We ran hybrid DFT (HSE06) on zinc-blende MgSe (F-43m) (-1.5% biaxial strain in the (001) plane) and found that its calculated min. direct gap is 3.630 eV. In the lab, unstrained MgSe (zinc blende, F-43m) shows a band gap of 4.05 eV (300 K).
We ran AM05 on Ni6CuNb (Cmmm, #65) and found that its V/N is 11.3 A^3/atom.
We ran hybrid DFT (HSE06) on PtPdTi6 (Pm-3, #200) (+0.75% biaxial strain in the (110) plane) and found that its V/N is 15.9 A^3/atom.
When Zr2HfN (C2, #5) (-0.5% uniaxial strain along [100]) is calculated with DFT (r2SCAN), the longest Hf–neighbour distance in the first coordination sphere is 2.237 angstrom and the mean ε_trans is 0.152 %.
When KRb3S2 (P-4m2, #115) is calculated with PBEsol+D3, the formation energy is -1.28 eV atom⁻¹.
We ran DFT (PBEsol) on SnCu5Si (P4/mmm, #123) and found that its formation energy is -0.01 eV atom⁻¹.
We ran SG4 on β-Si3N4 (P6_3/m, #176) (+2% uniaxial strain along [0001], other dimensions held) and found that its E(ε) − E(0) is 6.653 meV per atom and its uniaxial tensile stress (negative in compression) is 10.19 GPa.
When LiPt5 (C2/m, #12) is calculated with hybrid DFT (HSE06), the V/N is 14.6 A^3/atom.